DFT results

low-density a-InGaZnO4 (ρ = 5.24 g/cm³), In atom (bonded to 4 O; to 5 O without the defect; 3.88 Å from the defect) at an O vacancy (charge +2; the missing O was bonded to 1 In and 2 Ga; nearest metals Ga at 1.9 Å, Ga at 2.0 Å, In at 2.6 Å, In at 3.0 Å and Zn at 3.5 Å) / r2SCAN (remark: not checked against measurements; a learned potential made the glass; without the cell's charged background, about 0.2 eV higher per unit of positive charge; with the core hole its sign may differ) / initial-state contribution to the In 1s binding energy shift from the average over In atoms in the defect-free film: 0.63 eV / initial-state In 1s core-level binding energy shift relative to the same atom in the defect-free structure: 0.42 eV